First-principles data

Formula; Space group; Case; Functional; Result
MgGa2SnN4; Pc; -; DFT-HSE06; "calculated smallest direct gap 2.55 eV; calculated Eg (with SOC) 2.55 eV"
ZnIn2SnP4; I-42m; -; DFT-HSE06; "calculated smallest direct gap 1.46 eV; calculated Eg (with SOC) 1.43 eV"
C4O2N10; P2_12_12_1; -; DFT-HSE06; calculated smallest direct gap 3.29 eV
CaPbTe2; P4/mmm; -; DFT-HSE06; "calculated smallest direct gap 1.40 eV; calculated Eg (with SOC) 0.36 eV"
AgHgF4; I4/mcm; -; DFT-HSE06; "calculated smallest direct gap 3.23 eV; calculated Eg (with SOC) 2.53 eV"
grossite (calcium dialuminate); -; -; DFT-HSE06; calculated smallest direct gap 5.83 eV
SrSi7P10; P1; -; DFT-HSE06; "calculated smallest direct gap 1.48 eV; calculated Eg (with SOC) 1.36 eV"
KAlTe2; C2/c; -; DFT-HSE06; calculated smallest direct gap 2.85 eV
Li2Mg2Si4O11; P-1; -; DFT-HSE06; calculated smallest direct gap 7.00 eV
KAgBiCl5; P-1; no spin; HSEsol; "calculated smallest direct gap 3.43 eV; ρ_calc 3.56 g cm⁻³"
ordered W0.125Mo0.875P2O7; P-1; -; r2SCAN+U; calculated smallest direct gap 1.07 eV
Bi2O2(SO4); P21/c; -; DFT-r2SCAN; calculated smallest direct gap 4.26 eV